crystal, space group, system, theory, remark, result
trigonal ruthenium cobalt lead oxide (RuCoPbO₆), P312, at 6 GPa, DFT-r2SCAN, -, volume 10.8 Å³ per atom
monoclinic Zn₂Sn₂Se₃Te, Cm, -, MACE-MPA-0 (machine-learned potential), -, shear modulus (Hill average) 8.62 GPa; Young's modulus (Hill average) 21.64 GPa; highest zone-centre vibration of the computed cell 215.4 cm⁻¹; Poisson's ratio (Hill average) 0.255; longitudinal speed of sound in a polycrystal 2.286 km/s; transverse speed of sound in a polycrystal 1.311 km/s
hexagonal Zr₄SbC₂As, P6̄m2, -, DFT-PBEsol, -, formation energy -0.99 eV per atom
orthorhombic hafnium tantalum nitride (Hf₃TaN₄), Pmm2, "+2.25% uniaxial strain along [100], other dimensions held", DFT (LDA), -, density of states within about 0.2 eV of the Fermi level 0.320 states/eV per atom
triclinic CdGaAlSe₃Te, P1, -, r²SCAN+rVV10+SOC, doubtful: it includes the strain energy of another functional's geometry, formation energy -0.74 eV per atom
orthorhombic rubidium silver gallium fluoride (RbAgGaF₅), Pmmm, -, DFT-PBEsol, -, lowest optical phonon at the zone centre (negative if imaginary) -52.35 cm⁻¹; mean electronic relative permittivity 2.335; long-wavelength refractive index (mean over directions) 1.528
tetragonal niobium silicide (Nb₃Si₂), P4/mbm, -, DFT-r2SCAN, -, density of states within about 0.4 eV of the Fermi level 0.538 states/eV per atom
cubic tungsten germanide (W₇Ge), Pm3̄, on the lattice of V7Ge, DFT-PBEsol, -, density of states within about 0.2 eV of the Fermi level 0.573 states/eV per atom
tetragonal Ta₂SiP, P4mm, on the lattice of W2SiP, DFT-r2SCAN, -, mean distance to the nearest neighbour 2.535 Å; mean distance from the Ta site to its 14 nearest neighbours 2.833 Å
tetragonal Zn₄As₂IBr, I4̄, -, DFT-PBEsol, -, formation energy -0.37 eV per atom
tetragonal Mn-Ti-Nb-Au compound MnTiNbAu, P4mm, -, AM05, -, density of states within about 0.2 eV of the Fermi level 0.821 states/eV per atom; mean Fermi velocity 3.171 10⁵ m/s; spin polarisation near the Fermi level -31.33 %; largest spin moment on one atom 2.966 μB
monoclinic tantalum molybdenum nitride (TaMo₂N), C2/m, -, DFT-PBEsol, -, bulk modulus 294 GPa
tetragonal iridium platinum nickel silicide (IrPtNi₂Si₂), P4mm, -, DFT-r2SCAN, -, formation energy -0.59 eV per atom
Heusler FeCo₂Ge, -, +1.6% uniaxial strain along [111], DFT-r2SCAN, -, "density of states within about 0.2 eV of the Fermi level 0.155 states/eV per atom; mean Fermi velocity 9.808 10⁵ m/s; spin polarisation near the Fermi level 97.95 %; largest spin moment on one atom 3.146 μB; energy relative to the unstrained cell 2.883 meV/atom; uniaxial stress, positive in tension 4.882 GPa"
tetragonal InGaAlBP₄, I4̄, -, DFT-PBEsol, -, volume 18.8 Å³ per atom
wurtzite-stannite Ag₂ZnSiS₄, -, -, DFT-PBEsol, -, transverse speed of sound in a polycrystal 2.224 km/s; elastic Debye temperature 274.0 K